Computed values

amorphous InGaZnO_x (In/Ga/Zn molar ratio 4/2/3), O atom (neighbours Ga at 1.93 Å (which has 5 O), Zn at 2.01 Å (4 O), In at 2.17 Å (6 O), In at 2.28 Å (5 O); 2.52 Å from the defect) at an O vacancy holding two H (charge 0; as two H on metals; the missing O was bonded to 3 In and 1 Zn; nearest metals Zn at 2.1 Å, In at 2.2 Å, In at 2.3 Å, In at 2.5 Å and Zn at 3.1 Å) by HSE06 ΔSCF on r²SCAN geometries (remark: not checked against measurements; a learned potential made the glass) → core-level O 1s binding-energy shift (relative to its element's mean in the defect-free film) -0.23 eV
gaseous MoH(CO), name: carbonylhydridomolybdenum by ωB97X-D3(BJ) → Hirshfeld charge on the Mo atom 0.26 e, Hirshfeld charge on the H atom -0.24 e, Hirshfeld charge on the carbonyl ligand -0.02 e, Hirshfeld spin population on the Mo atom 4.55, Hirshfeld spin population on the H atom 0.02, Hirshfeld spin population on the carbonyl ligand 0.43
gas-phase dissociative electron attachment e⁻ + ZnEt(CF3) → ZnEt⁻ + CF3 by B2GP-PLYP-D3(BJ)//ωB97X-D3(BJ) (remark: not checked against measurements) → thermochemical threshold energy at 0 K 2.36 eV
(010) surface of fluorinated β-Ga2O3, 11.6 F atoms/nm², reaction Ga* + F* + CH3COOH(g) → Ga(CH3COO)* + HF(g) at a top Ga atom (originally bonded to 3 F and 2 O), 1.37 nm² cell by r²SCAN+rVV10 (remark: not checked against measurements; the surface is metastable, as it has a lower form) → reaction energy of the ligand's uptake -1.18 eV
reaction ZrF(NH2)(g) + e⁻ → Zr(NH2)⁺(g) + F(g) + 2e⁻ by B2GP-PLYP-D3(BJ)//ωB97X-D3(BJ) (remark: not checked against measurements; a ground state's spin is unsure) → thermochemical threshold energy at 0 K 12.68 eV
Hf2Si [I4/mcm] by TASK (remark: not checked against measurements) → ballistic conductance per area (across the (001) plane) 0.497 ×10¹⁵ S/m², ballistic conductance per area (across the (100) plane) 0.260 ×10¹⁵ S/m², ballistic conductance per area (across the (110) plane) 0.253 ×10¹⁵ S/m², ballistic conductance per area (across the (101) plane) 0.436 ×10¹⁵ S/m², ballistic conductance per area (across the (111) plane) 0.397 ×10¹⁵ S/m², ballistic conductance per area (mean over all planes) 0.358 ×10¹⁵ S/m²
gas-phase negative ion formation via e⁻ + SeF3 → SeF2⁻ + F by ωB97M-V//ωB97X-D3(BJ) (remark: not checked against measurements) → thermochemical threshold energy at 0 K 0.57 eV
wurtzite gallium nitride, Al on the Ga site, neutral by DFT-HSE06 → on-site force constant of Al (softest direction) 20.2 eV/Å², on-site force constant of Al (intermediate direction) 21.5 eV/Å², on-site force constant of Al (stiffest direction) 21.5 eV/Å²
B_Si at the (211) twin boundary in C11b MoSi2, substituting on the most compressed Si site, one solute atom per 0.85 nm² by DFT-r2SCAN (remark: not checked against measurements) → segregation energy from a substitutional site in bulk MoSi2 (negative if bound) -1.09 eV
H2 on the Sc/Si-terminated ScSi(010) surface (c < a < b setting) by detailed balance with unit sticking on r²SCAN+rVV10//rev-vdW-DF2 (remark: the same calculation in rev-vdW-DF2 missed its lab check on binding energies) → log10 of the desorption rate constant in s⁻¹ (200 °C) 11.7, log10 of the desorption rate constant in s⁻¹ (300 °C) 11.9, log10 of the desorption rate constant in s⁻¹ (400 °C) 12.1
the aqueous reaction B(NH2)2(NHB(OH)2) + H3PO4 → B(NH2)3 + P(O)(OH)2(OB(OH)2), undissociated molecules at 1 mol/L in pure water, no explicit solvent by LC-ωPBE-D3(BJ)/SMD//B3LYP-D4 (remark: checked against only a few measurements) → Gibbs energy of reaction at 25 °C -18.9 kJ/mol
amorphous SiO2 with 4.1 OH/nm², reaction C3H9Si* + H2O → C3H10OSi + H* at a full inhibitor layer of (dimethylamino)trimethylsilane (bound by SiMe3(NMe2) + H* → SiC3H9* + C2H7N; 2.8 per nm²), 1.45 nm² cell, gas at 10 Pa by transition-state theory on ωB97M-V//r²SCAN+rVV10 (remark: r2SCAN+rVV10 missed its lab check on layers' densities and losses; one patch of a glass that a learned potential made; the loss may only thin the layer; the slab has a lower form) → log10 of the net rate per site in s⁻¹, ignoring competing reactions (150 °C) -14.4, log10 of the net rate per site in s⁻¹, ignoring competing reactions (250 °C) -11.5, log10 of the net rate per site in s⁻¹, ignoring competing reactions (350 °C) -9.6, log10 of the net rate per site in s⁻¹, ignoring competing reactions (450 °C) -8.1
TS2 of Si-N scission by HF(aq) (silicon nitride modeled as the cluster Si(NH2)(OH)2-NHSiH3), 3 further explicit waters, etchant at 1 mol/L, associative path; at this point: H transfer by ωB97M-V/SMD//B3LYP-D4 → Si-N Wiberg bond order (bond to the leaving group) 0.53, intrinsic atomic orbital charge on the central Si 1.87 e, intrinsic atomic orbital charge on the leaving N -1.03 e
gaseous SiFBr2, name: dibromofluorosilyl radical by ωB97X-D3(BJ) → zero-point energy 0.146 eV
RhCl(CO)2* + H* -> Rh(CO)2* + HCl* on Rh (111) by optB88-vdW//rev-vdW-DF2 (remark: this method puts whole depositions too far uphill) → reaction energy (each species adsorbed separately) 1.28 eV
O-precovered Ru(0001) (0.25 ML, hcp sites, 2×2), F atom (bonded to Ru of the surface; one of 2 alike) of reacted F2 (split into 2 × F (on Ru)), coverage 0.99 per nm² by PBEsol ΔSCF on r²SCAN+rVV10 geometries (remark: not checked against measurements; other products may be lower) → core-level F 1s binding-energy shift (relative to F bonded to F in gaseous F2, after adding the adsorbate-free surface's work function) -9.39 eV